{"formula": "C at the Σ9 (114)[1-10] symmetric tilt grain boundary in fcc Cu", "case": "interstitial segregant, 0.92 atoms/nm² of boundary", "xc": "r2SCAN", "remark": "a lower structure may exist", "nearest-neighbour C–Cu spacing (minimum) [angstrom]": 1.96, "QTAIM (Bader) atomic charge of the C solute [e]": -1.03, "segregation-induced normal expansion of the grain boundary, relative to the undecorated boundary [angstrom]": 0.04}